compound & case & theory & remark & ΔG⦵ at 25 °C [kJ mol⁻¹] \\
\hline
aqueous conversion of [Y(C6H5O7)(H2O)5] (dodecahedral, singlet, ligand bound by 1 alcohol OH and 2 carboxyl O, protonated at coordinated alcohol O) to [Y(C6H5O7)(H2O)6] (capped square antiprismatic, singlet, ligand bound by 1 alcohol OH and 2 carboxyl O, protonated at coordinated alcohol O) & balanced by liquid water; ligand, in any protonation state: citrate & LC-ωPBE-D3(BJ)/SMD//B3LYP-D4 with no outer waters & not checked against measurements & 22.1 \\
aqueous conversion of [Cu(C2H6O7P2)(H2O)3] (square pyramidal, doublet, ligand bound by 2 phosphoryl O, protonated at alcohol O and phosphoryl O ×2) to [Cu(C2H6O7P2)(H2O)4] (square pyramidal, doublet, ligand bound by 1 phosphoryl O, protonated at alcohol O and phosphoryl O ×2) & balanced by liquid water; ligand, in any protonation state: 1-hydroxyethane-1,1-diphosphonate & LC-ωPBE-D3(BJ)/SMD//B3LYP-D4 with no outer waters & not checked against measurements & 17.1 \\
aqueous conversion of [Fe(NH3)3(H2O)3]²⁺ (octahedral, quintet) to [Fe(NH3)3(H2O)3]²⁺ (octahedral, singlet) & - & r2SCAN-D4/SMD//B3LYP-D4 with no outer waters & not checked against measurements & 84.7 \\
the aqueous conversion of [AsCl3] (trigonal pyramidal, singlet) to [AsCl3(H2O)] (seesaw, singlet) & balanced by liquid water & r2SCAN-D4/SMD//B3LYP-D4 with no outer waters & not checked against measurements & 8.9 \\
aqueous conversion of [Sr(H2O)9]²⁺ (tricapped trigonal prismatic, singlet) to [Sr(H2O)7]²⁺ (capped trigonal prismatic, singlet) & balanced by liquid water & PBE0-D3(BJ)/SMD//B3LYP-D4 with no outer waters & not checked against measurements & -6.0 \\
aqueous conversion of [Zn(C2H3O3)(H2O)4]⁺ (octahedral, singlet, ligand bound by 1 alcohol OH and 1 carboxyl O, protonated at coordinated alcohol O) to [Zn(C2H3O3)(H2O)5]⁺ (octahedral, singlet, ligand bound by 1 carboxyl O, protonated at alcohol O) & balanced by liquid water; ligand, in any protonation state: glycolate & LC-ωPBE-D3(BJ)/SMD//B3LYP-D4 with no outer waters & not checked against measurements & 9.2 \\
aqueous conversion of [Sn(C2H3N3)(H2O)3]²⁺ (distorted seesaw, singlet, ligand bound by 1 ring N, protonated at ring N) to [Sn(C2H3N3)(H2O)2]²⁺ (trigonal pyramidal, singlet, ligand bound by 1 ring N, protonated at ring N) & balanced by liquid water; ligand, in any protonation state: 1,2,4-triazole & r2SCAN-D4/SMD//B3LYP-D4 with no outer waters & not checked against measurements & 13.9 \\
aqueous conversion of [NbO(H3SiO4)(OH)2(H2O)2] (distorted octahedral, singlet, ligand bound by 1 O, protonated at O ×3) to [NbO(H3SiO4)(OH)2(H2O)] (trigonal bipyramidal, singlet, ligand bound by 1 O, protonated at O ×3) & balanced by liquid water; ligand, in any protonation state: silicate & ωB97M-V/SMD//B3LYP-D4 with no outer waters & not checked against measurements & 6.3 \\
aqueous conversion of [WO2Cl(OH)2(H2O)]⁻ (distorted octahedral, singlet) to [WO3Cl]⁻ (tetrahedral, singlet) & balanced by liquid water & r2SCAN-D4/SMD//B3LYP-D4 with no outer waters & not checked against measurements & 11.0 \\
aqueous conversion of [Ag(NH2OH)(H2O)3]⁺ (roughly seesaw, singlet, ligand bound by 1 amine N, protonated at O on N) to [Ag(NH2OH)(H2O)2]⁺ (T-shaped, singlet, ligand bound by 1 amine N, protonated at O on N) & balanced by liquid water; ligand, in any protonation state: hydroxylamine & LC-ωPBE-D3(BJ)/SMD//B3LYP-D4 with no outer waters & not checked against measurements & -4.2 \\
the aqueous conversion of [Nb(O2)3(H2O)]⁻ (roughly capped octahedral, singlet, ligand bound by 6 O) to [Nb(O2)3(H2O)2]⁻ (dodecahedral, singlet, ligand bound by 6 O) & balanced by liquid water; ligand, in any protonation state: peroxide & PBE0-D3(BJ)/SMD//B3LYP-D4 with no outer waters & not checked against measurements & 15.0 \\
the aqueous conversion of [RuO3(OH)(H2O)]⁻ (trigonal bipyramidal, triplet) to [RuO2(OH)3]⁻ (trigonal bipyramidal, singlet) & balanced by liquid water & r2SCAN-D4/SMD//B3LYP-D4 with no outer waters & not checked against measurements & 13.0 \\